Computed values

HSE06 run on monoclinic Y₄Al₂O₉ finished: optical dielectric constant = 3.27, refractive index = 1.81, birefringence Δn = 0.030, sub-bandgap reflectance = 0.083, electronic dipole polarizability = 20.9 Å³ per formula unit [experiment: Y4Al2O9 (phase not stated): refractive index 1.76 (sputtered film, visible range)]
r2SCAN and HSE06 run on Eu(SeO3)Cl in Pnma finished: optical dielectric constant = 3.15, ε0 − ε∞ = 5.75, refractive index = 1.78, birefringence Δn = 0.117, sub-bandgap reflectance = 0.078, electronic dipole polarizability = 11.6 Å³ per formula unit
HSE06 run on europous iodide (EuI₂) in Pnma finished: optical dielectric constant = 3.95, refractive index = 1.99, birefringence Δn = 0.042, sub-bandgap reflectance = 0.109, electronic dipole polarizability = 14.4 Å³ per formula unit
r2SCAN+U and HSE06 run on sodium manganese trichloride (NaMnCl₃) in R-3 finished: optical dielectric constant = 2.79, ε0 − ε∞ = 3.93, refractive index = 1.67, birefringence Δn = 0.038, sub-bandgap reflectance = 0.063, electronic dipole polarizability = 10.5 Å³ per formula unit
r2SCAN run on AlGa₃N₄ in Cm finished: optical dielectric constant = 5.07, ε0 − ε∞ = 4.33, refractive index = 2.25, birefringence Δn = 0.035, sub-bandgap reflectance = 0.148, electronic dipole polarizability = 12.2 Å³ per formula unit
HSE06 run on AsRhS in P2₁3 finished: optical dielectric constant = 14.9, refractive index = 3.85, birefringence Δn = 0.000, sub-bandgap reflectance = 0.346, electronic dipole polarizability = 9.61 Å³ per formula unit
r2SCAN and r2SCAN+rVV10 run on Ba3Ca3As4P2 in P-62m finished: optical dielectric constant = 7.41, ε0 − ε∞ = 5.49, refractive index = 2.72, birefringence Δn = 0.503, sub-bandgap reflectance = 0.214, electronic dipole polarizability = 59.0 Å³ per formula unit
HSE06 run on PrRbS₂ in R-3m finished: optical dielectric constant = 4.37, refractive index = 2.09, birefringence Δn = 0.226, sub-bandgap reflectance = 0.124, electronic dipole polarizability = 14.9 Å³ per formula unit
HSE06 run on Ba₄O₁₀Zr₃ in I4/mmm finished: optical dielectric constant = 4.09, refractive index = 2.02, birefringence Δn = 0.009, sub-bandgap reflectance = 0.114, electronic dipole polarizability = 32.4 Å³ per formula unit
r2SCAN+U+rVV10 and HSE06 run on Na3MoCl6 in P-31c finished: optical dielectric constant = 2.73, ε0 − ε∞ = 2.26, refractive index = 1.65, birefringence Δn = 0.022, sub-bandgap reflectance = 0.060, electronic dipole polarizability = 21.3 Å³ per formula unit [experiment: refractive index 1.662 (single crystal, greatest principal value, grain section value)]
r2SCAN+U and PBEsol+U run on monoclinic perovskite bismuth manganese trioxide in C2/c finished: optical dielectric constant = 11.4, ε0 − ε∞ = 30.1, refractive index = 3.37, birefringence Δn = 0.244, sub-bandgap reflectance = 0.295, electronic dipole polarizability = 11.6 Å³ per formula unit
HSE06 run on YTeO3(NO3) in Cmce finished: optical dielectric constant = 3.16, refractive index = 1.78, birefringence Δn = 0.075, sub-bandgap reflectance = 0.078, electronic dipole polarizability = 12.8 Å³ per formula unit